With B3LYP-D4/C-PCM with no outer waters, we obtain for Ca(C6H5O7)(OH)(H2O)3²⁻ (aq) (distorted capped trigonal prismatic, singlet, ligand bound by 1 alcohol OH and 2 carboxyl O, protonated at coordinated alcohol O; ligand, in any protonation state: citrate) a shortest bond length from Ca to the ligand's carboxyl O of 2.342 Å, a longest bond length from Ca to the ligand's carboxyl O of 2.359 Å, a bond length from Ca to the ligand's alcohol OH of 2.357 Å, a shortest bond length from Ca to water of 2.403 Å, a longest bond length from Ca to water of 2.538 Å and a bond length from Ca to hydroxide of 2.411 Å.